DFT results

DD-RSH-CAM run on InAlP2 (P-4m2), point defect Zr_Al finished: Zr–P nearest-neighbour bond length for charge 0 = 2.54 Å, off-center displacement of Zr (charge state 0) = 0.01 Å, Zr–P nearest-neighbour bond length for charge -1 = 2.54 Å, off-center displacement of Zr (charge state -1) = 0.02 Å